DFT results

* Cu6ZnIn in P-6m2: r2SCAN average Bader volume per Cu atom 12.5 Å^3, average Bader volume per Zn atom 12.5 Å^3, average Bader volume per In atom 15.5 Å^3
* Tutton salt Tl2Mg(SeO4)2·6H2O: r2SCAN + SOC spin splitting of the valence band 0.00 meV, spin-splitting coefficient α_VB 0.00 eV Å, spin splitting of the conduction band 0.00 meV, spin-splitting strength α in the conduction band 0.00 eV Å
* AcPuO5H in C2/c: r2SCAN CBM effective mass 7.70 mₑ
* MoNiP2 in Pnma: r2SCAN plasma energy 2.93 eV, root-mean-square Fermi velocity 3.43 ×10⁵ m/s, λ × ρ_0 20.9 ×10⁻¹⁶ Ω m², minimum unscreened plasma frequency 2.09 eV, largest intraband plasma frequency 3.51 eV, resistivity–mean free path product along the best axis 14.4 ×10⁻¹⁶ Ω m²
* La2Pt8Si in Amm2: r2SCAN spectral reflectance R(λ) at 450 nm 54 %, spectral reflectance R(λ) at 550 nm 58 %, spectral reflectance R(λ) at 633 nm 62 %, spectral reflectance R(λ) at 650 nm 62 %
* CeZrGe2O8 in I-4m2: r2SCAN r²SCAN energy gap without spin-orbit interaction 2.28 eV
* SrNiGe3 in I4mm: r2SCAN plasma energy 4.73 eV, root-mean-square Fermi velocity 6.86 ×10⁵ m/s, λ × ρ_0 16.1 ×10⁻¹⁶ Ω m², minimum unscreened plasma frequency 4.08 eV, largest intraband plasma frequency 5.03 eV, resistivity–mean free path product along the best axis 14.7 ×10⁻¹⁶ Ω m²
* Pt4CuSn in C2/m: r2SCAN worst-axis resistivity scaling figure of merit ρ_0 × λ 11.6 ×10⁻¹⁶ Ω m²
* Ca2TaIr4Ge3 in P-4m2: r2SCAN B_0 147 GPa
* RbGa2P5O16 in Pc: r2SCAN nearest-neighbour bond length d(P–O) 1.48 angstrom, nearest-neighbour bond length d(Ga–O) 1.89 angstrom, nearest-neighbour bond length d(Rb–O) 3.04 angstrom
* Ba2YMoO6 in P-1: r2SCAN+U crystallographic density D_x 6.20 g/cm³
* Ba2CoInO5 in P21: r2SCAN+U formation enthalpy -2.18 eV per atom